{"formula": "MnPd2Ni", "sg": "Pmm2, No. 25", "xc": "DFT-LDA", "mean density of states in a window of roughly ±0.2 eV centred on E_F [states/eV per atom]": 1.351, "average Fermi velocity [10⁵ m/s]": 2.184, "spin polarization ratio near the Fermi energy [%]": 25.53, "largest on-site spin moment [Bohr magnetons]": 3.247}
{"formula": "PZT 50/50", "sg": "Pmm2, No. 25", "case": "+2.4% isotropic strain within the (010) plane", "xc": "AM05+U", "computed minimum direct band gap [eV]": 2.620}
{"formula": "InAlSb2", "sg": "P-4m2, No. 115", "case": "uniaxially strained by +0.5% along [100]", "xc": "GGA-PBEsol", "average electron effective mass [m_e]": 0.04}
{"formula": "In2AlSb3", "sg": "I-4m2, No. 119", "xc": "PET-OMAD-S (machine-learned potential)", "lowest optical-branch frequency at the BZ center (negative for an imaginary mode) [cm⁻¹]": 45.36}
{"formula": "IrPtNi2Si4", "sg": "Pm, No. 6", "case": "+2.4% isotropic strain within the (100) plane", "xc": "GGA-PBEsol", "lattice parameter a [Å]": 5.140, "cell parameter along the b axis [Å]": 3.531, "lattice parameter c [Å]": 6.022, "density [g/cm^3]": 9.372, "mean nearest-neighbour distance [Å]": 2.355, "shortest Ni–X distance (X in the first shell) [Å]": 2.299}
{"formula": "magnesium hafnate", "sg": "P4mm, No. 99", "case": "fixed MgTiO3 cell", "xc": "GW (G0W0@PBEsol)", "computed minimum direct band gap [eV]": 3.904}
{"formula": "Al3GaSb2As2", "sg": "Fmm2, No. 42", "xc": "HSE06@PBE", "computed minimum direct band gap [eV]": 1.077}
{"formula": "NaZnHCl2", "sg": "Pmmm, No. 47", "case": "under 15 GPa", "xc": "GGA-PBE", "average electron effective mass [m_e]": 0.70}
{"formula": "KScZr2O6", "sg": "Amm2, No. 38", "xc": "GGA-PBEsol", "average electron effective mass [m_e]": 1.57}
{"formula": "PbCdSeTe", "sg": "R3m, No. 160", "case": "+1.6% strain along [0001], no Poisson relaxation", "xc": "r²SCAN", "energy difference ΔE with respect to the unstrained lattice [meV atom⁻¹]": 1.619, "uniaxial stress (tension positive) [GPa]": 1.087}
{"formula": "AgAsO2", "sg": "C2, No. 5", "case": "uniaxially strained by +1% along [001]", "xc": "PW91", "energy difference ΔE with respect to the unstrained lattice [meV atom⁻¹]": 0.239, "uniaxial stress (tension positive) [GPa]": 0.420}
{"formula": "AlCl3", "case": "sheet, +2% biaxial strain in its plane", "xc": "GGA-PBEsol", "remark": "without LO-TO splitting", "highest Γ-point phonon frequency [cm⁻¹]": 487}